compound, system, theory, remark, energy of dissociation at 0 K [eV]
gas-phase dissociation Co(allyl)⁺ → Co + allyl⁺, -, ωB97M-V//ωB97X-D3(BJ), not checked against measurements; spin-contaminated, 3.38
gas-phase dissociation LaCl3(OMe2)⁺ → LaCl3⁺ + Me2O, -, ωB97M-V//ωB97X-D3(BJ), not checked against measurements, 1.75
gas-phase dissociation TiCl3(NEtMe)⁻ → TiCl3 + NEtMe⁻, -, ωB97M-V//ωB97X-D3(BJ), not checked against measurements, 4.65
gas-phase dissociation HfCp2(OMe)2⁻ → HfCp2(OMe)⁻ + OCH3, -, ωB97M-V//ωB97X-D3(BJ), not checked against measurements; more diffuse functions might bind the anion more; the ion is at best metastable, 3.93
gas-phase dissociation tmeda⁺ → (CH3)2NCHCH2N(CH3)2⁺ + H, parent molecule: tetramethylethylenediamine, ωB97M-V//ωB97X-D3(BJ), not checked against measurements, 1.69
gas-phase dissociation BMeF2⁺ → BMeF⁺ + F, -, ωB97M-V//ωB97X-D3(BJ), not checked against measurements; a structure keeps a stray imaginary mode, 2.47
the gas-phase dissociation SiMe(OEt)3⁺ → Si(OEt)3 + CH3⁺, -, ωB97M-V//ωB97X-D3(BJ), not checked against measurements, 4.72
Ta(NH2)3⁻ formation by gas-phase elimination of atomic O from TaO(NH2)3⁻, -, ωB97M-V//ωB97X-D3(BJ), not checked against measurements; the ion is at best metastable; a dipole-bound anion wouldn't show in this basis, 8.08
gas-phase dissociation RuCpH⁺ → RuCp + H⁺, -, ωB97M-V//ωB97X-D3(BJ), not checked against measurements, 9.51
gas-phase OH elimination from ZrCl2(OH)2⁻ yielding ZrCl2(OH)⁻, -, ωB97M-V//ωB97X-D3(BJ), not checked against measurements, 4.89
the gas-phase dissociation TeH(SiMe3)⁻ → TeH⁻ + SiMe3, -, ωB97M-V//ωB97X-D3(BJ), not checked against measurements; the ion is at best metastable, 0.70
Ru(O)H⁻ formation by gas-phase elimination of atomic H from Ru(O)H2⁻, -, ωB97M-V//ωB97X-D3(BJ), not checked against measurements; a ground state's spin is unsure, 3.13
the gas-phase dissociation BMe(NEtMe)⁻ → B(NEtMe) + CH3⁻, -, ωB97M-V//ωB97X-D3(BJ), not checked against measurements; more diffuse functions might bind the anion more; the ion is at best metastable, 2.71
gas-phase dissociation InMe2(NiPr2)⁻ → InMe(NiPr2)⁻ + CH3, -, ωB97M-V//ωB97X-D3(BJ), not checked against measurements, 1.47
gas-phase Ga⁻ formation from Ga(SH)⁻ by SH elimination, -, ωB97M-V//ωB97X-D3(BJ), not checked against measurements; an atom's spin-orbit lowering may be too small, 3.59
gas-phase reaction ZnH(SiH3)⁻ → ZnH + SiH3⁻, -, ωB97M-V//ωB97X-D3(BJ), not checked against measurements, 1.57